Calculated properties

According to ωB97M-V//ωB97X-D3(BJ), the gas-phase dissociative ionization e⁻ + P(OMe)3 → P(OMe)2⁺ + OCH3 + 2 e⁻ (remark: not checked against measurements) has a thermodynamic threshold (T = 0 K) of 10.30 eV.

At the HSE06 ΔSCF on r2SCAN+rVV10 geometries level, an O atom (in Cl2OW; bonded to W, and to Si of the surface) of reacted WOCl4 (split into Cl2OW (on Si) and 2 × Cl (on Si)) on adsorbate-free Si(100) with buckled Si-Si dimers in a p(2×2) arrangement (coverage 0.85 per nm²) (remark: not checked against measurements; other products may be lower; less sure, as electrons probably drifted into a level that the hole pulls down) shows an O 1s core-level shift (CLS) from the line of O bound to W in gas-phase WOCl4 of -2.39 eV.

At the HSE06 level, a-In-Ga-O (In:Ga = 1:2) containing an H_i defect (remark: a learned potential made the glass; not checked against measurements; some of its traps are shallow in r2SCAN, and may ionise in a larger cell) shows a s.d. over sites of ΔE(hydride → OH next to two trapped electrons) for q = -1 of 0.39 eV.

At the RPBE level, substitutional Si on the Rh sublattice paired with a single Rh vacancy in Rh2Si [Pnma, orthorhombic] (remark: the same calculation in r2SCAN missed its lab check on diffusion in compounds) shows a c-axis migration barrier of 1.10 eV, an activation enthalpy for diffusion parallel to c, ΔH_f + ΔH_m, at stoichiometry and 300 °C of 4.69 eV and a c-direction migration barrier E_m (reference: lowest metastable intermediate on the path) of 1.05 eV.